Calculations on RhPdIn2 (P4/mmm, tetragonal) (initial space group P4/mmm, form 1) with PBEsol yield a bulk modulus B0 of 157 GPa.
Calculations on KFeAlH6 (P312, trigonal) (lattice parameters set to KOsAlH6 values) with HSE06 yield a nearest-neighbor distance averaged over all atoms of 1.757 angstrom and a ⟨dNN⟩ (Fe site, 6-fold coordination) of 1.624 angstrom.
With M06-SX, we obtain for MgHg3SSe3 (P3m1, trigonal) a theoretical Eg^dir of 0.779 eV.
Calculations on C3H5N9 (P-1) (+3% biaxial strain in the (001) plane, other dimensions held) with HSE06+D3 yield a theoretical Eg^dir of 4.920 eV, a strain energy of 1.770 meV atom⁻¹ and a mean in-plane normal stress in the tension-positive convention of 1.320 GPa.
Calculations on AuPdSn4 (I-4m2) with SevenNet-l3i5 (machine-learned potential) yield an average volume per atom of 24 Å³/atom.
With r2SCAN, we obtain for CdZnSeTe (R3m, rhombohedral) a lowest optical phonon frequency at Γ (imaginary shown as negative) of 36.51 1/cm.
With PET-OMat-S (machine-learned potential), we obtain for Ti5Ir4Al (P4/mmm, tetragonal) an elastic constant C11 of 148.6 GPa, an elastic constant C12 of 259.0 GPa, an elastic constant C13 of 125.3 GPa, an elastic constant C33 of 304.2 GPa and an elastic constant C44 of 68.87 GPa.
Calculations on Sn3Pt2Se10 (P-3m1, trigonal) ((0001)-plane biaxial strain: -2%) with HSE06+D3(BJ) yield a theoretical energy band gap of 0.2 eV.